Cu(111) with 1.1 I per nm² on its terrace, etch step *CuI + *I → CuI2(g) (the Cu is an adatom, and takes I from the terrace), 0.88 nm² cell by r²SCAN+rVV10 → atomic charge of the reacting I atom at the transition state from Bader analysis -0.33 e
a-HfO2 with an OH site density of 6.7 sites/nm², reaction [I]* + HfCp(NMe2)3 → NMe2* + [I]Hf(C5H5)(NMe2)2 (HfCp(NMe2)3 = (cyclopentadienyl)tris(dimethylamido)hafnium) at a full inhibitor layer of iodoethane (bound by EtI → C2H5* + I*; 1.7 per nm²), less one molecule per cell,, 1.19 nm² cell by r²SCAN+rVV10 (remark: one patch of a glass that a learned potential made) → atoms-in-molecules (AIM) charge of the reacting I atom at the transition state -0.67 e, atoms-in-molecules (AIM) charge of the reacting N atom at the transition state -1.25 e